Task: estimate the DFT-PBEsol result for the (11-20) surface of KMnVF6 (P312) (5.5 Å film).
Answer: largest spin moment on one atom 4.051 μB

Q: What does DFT-PBEsol give for TiAl4 (I4/m)?
A: The density of states within about 0.4 eV of the Fermi level is 0.633 states/eV per atom.

Task: estimate the r2SCAN-L result for monoclinic TaW<sub>4</sub>Mo (P2<sub>1</sub>/m, monoclinic).
Answer: density of states within about 0.4 eV of the Fermi level 0.410 states/eV per atom

Task: estimate the mBEEF result for orthorhombic Nb<sub>2</sub>WSi<sub>6</sub> (C222, orthorhombic).
Answer: density of states within about 0.4 eV of the Fermi level 0.283 states/eV per atom